pyrochlore Lu2Ru2O7 by DFT-r2SCAN -> density 8.69 g/cm³, energy above competing phases -16 meV/atom, cohesive energy 6.16 eV/atom